Computed values

Within HSE06, Co₂Hf₃Zn₃ [P-62m] is found to have a density of states within about 0.2 eV of the Fermi level of 0.494 states/eV per atom.
Within PBEsol+D3(BJ), a sheet of GeSeTe [C2/m] (2 layers) is found to have a density of states within about 0.2 eV of the Fermi level of 0.446 states/eV per atom.
IrB (iridium monoboride) [P-6m2] was studied in SOGGA, where its density of states within about 0.2 eV of the Fermi level equals 0.402 states/eV per atom and its mean Fermi velocity equals 4.235 10⁵ m/s.
Within MS-B86bl, Pd₄RhY₅ [P4/mmm] is found to have a density of states within about 0.2 eV of the Fermi level of 0.569 states/eV per atom.
Within PBEsol, the (11-20) surface of InSnBi [P3m1] (8.5 Å film) (remark: doubtful) is found to have a density of states within about 0.2 eV of the Fermi level of 0.536 states/eV per atom.
NiRh₄Zn(010) surface [C2/m] (thickness t = 15.7 Å) was studied in LDA, where its density of states within about 0.2 eV of the Fermi level equals 1.637 states/eV per atom.
Heusler ScPd2Al [Fm-3m] was studied in BLYP, where its density of states within about 0.2 eV of the Fermi level equals 0.494 states/eV per atom and its mean Fermi velocity equals 6.129 10⁵ m/s.
Nb₂Pt(101) surface [I4/mcm] (thickness t = 12.0 Å) was studied in HISS, where its density of states within about 0.2 eV of the Fermi level equals 0.731 states/eV per atom.
Within r2SCAN+SOC, InScZr₄ [Cmmm] is found to have a density of states within about 0.2 eV of the Fermi level of 1.041 states/eV per atom.
Within LDA, Cu₂Pt₃W(101) surface [P4/mmm] (thickness t = 10.7 Å) is found to have a density of states within about 0.2 eV of the Fermi level of 0.643 states/eV per atom.
EuC₂ (europium dicarbide) [I4/mmm] was studied in r2SCAN+SOC, where its density of states within about 0.2 eV of the Fermi level equals 1.447 states/eV per atom, its largest spin moment on one atom equals 6.298 μB and its largest orbital moment on one atom, in size equals 0.503 μB.
Within vdW-DF3-opt1, Ag₂CaZn₂ [I4/mmm] is found to have a density of states within about 0.2 eV of the Fermi level of 0.439 states/eV per atom.